Simulation summary

Compound	System	Theory	Remark	Energy gained by relaxing the in-plane lattice [meV per cation]
free-standing ZrO<sub>2</sub> slab (parent phase: monoclinic P21/c, orientation: (001), cation layers: 2)	relaxed in-plane lattice parameters, as-cut surface areas, clean surfaces	r²SCAN+rVV10	not checked against measurements; the film left that phase as it relaxed, and what it became depends on the search	484.6